Computed values

Compound, Symmetry, Functional, Result
ZrAu2Zn8, Immm, DFT-r2SCAN, nearest-neighbour Zn–Zn distance 2.58 Å; nearest-neighbour Au–Zn distance 2.67 Å; nearest-neighbour Zr–Zn distance 2.77 Å
ScRh3Zn2, #164, DFT-r2SCAN, nearest-neighbour Rh–Zn distance 2.56 Å; nearest-neighbour Sc–Rh distance 2.66 Å
Sc4Pd2PtAg, #166, DFT-r2SCAN, nearest-neighbour Sc–Pt distance 2.80 Å; nearest-neighbour Sc–Pd distance 2.84 Å; nearest-neighbour Sc–Ag distance 2.90 Å
Ba4Cu11Te8S2, #6, DFT-r2SCAN, nearest-neighbour Cu–S distance 2.39 Å; nearest-neighbour Cu–Cu distance 2.52 Å; nearest-neighbour Cu–Te distance 2.60 Å; nearest-neighbour Ba–S distance 3.10 Å
La2MgGa4Al3, P-4m2, DFT-r2SCAN, nearest-neighbour Ga–Al distance 2.49 Å; nearest-neighbour Mg–Ga distance 2.68 Å; nearest-neighbour La–Al distance 3.36 Å
UAs2O6, #12, r2SCAN+rVV10, nearest-neighbour As–O distance 1.76 Å; nearest-neighbour U–O distance 1.79 Å
ScZr2SnC, #123, DFT-r2SCAN, nearest-neighbour Sc–C distance 2.26 Å; nearest-neighbour Zr–C distance 2.28 Å; nearest-neighbour Zr–Sn distance 3.21 Å
Ti3Nb2Ga, #164, DFT-r2SCAN, nearest-neighbour Ti–Nb distance 2.73 Å; nearest-neighbour Ti–Ga distance 2.79 Å
LaInS3, #62, DFT-r2SCAN, nearest-neighbour In–S distance 2.50 Å; nearest-neighbour La–S distance 2.98 Å
KLiMgO2, #12, DFT-r2SCAN, nearest-neighbour Li–O distance 1.92 Å; nearest-neighbour Mg–O distance 1.96 Å; nearest-neighbour K–O distance 2.87 Å
Ca2LaY, #99, DFT-r2SCAN, nearest-neighbour La–Y distance 3.63 Å; nearest-neighbour Ca–Ca distance 3.76 Å
MgAu6Ge2, #12, DFT-r2SCAN, nearest-neighbour Au–Ge distance 2.62 Å; nearest-neighbour Au–Au distance 2.76 Å; nearest-neighbour Mg–Au distance 2.77 Å